DFT results

Task: estimate the DFT-HSE06 result for AlBi3Cd3Ga2Te3 in Cm, #8.
Answer: mixing energy relative to CdAlBiTe and CdGaBiTe in the R3m structure 1.242 meV atom⁻¹